{"compound": "As2Se3", "space_group": "P21/c", "system": "2D form, 2L", "method": "DFT-HSE06", "ionization potential [eV]": 5.58}
{"compound": "BiSbS3", "system": "sheet", "method": "DFT-HSE06", "ionization potential [eV]": 6.33}